{"formula": "Ba5As2", "sg": "P-1, triclinic", "case": "neutral vacant Ba site (Va_{Ba}) (3-fold site), 28-atom cell, As-rich", "xc": "r2SCAN", "formation energy [eV]": -0.3}
{"formula": "LuWO4Cl", "sg": "P-1", "case": "neutral W vacancy, 28-atom cell, from the pure elements", "xc": "PBEsol", "remark": "doubtful", "formation energy [eV]": 12.9}
{"formula": "Cd3Hg3SeTe5", "sg": "Pmm2, orthorhombic", "case": "neutral Se-on-Hg antisite defect (Se_{Hg}) (site 2 of 3), 24-atom cell, from the pure elements", "xc": "HSE06", "remark": "doubtful: it includes the strain energy of another functional's geometry", "formation energy [eV]": 1.8}
{"formula": "Cu3Zn", "sg": "C2/m, monoclinic", "case": "neutral vacant Cu site (Va_{Cu}) (site 3 of 3), 32-atom cell, Zn-rich", "xc": "r2SCAN", "formation energy [eV]": 0.8}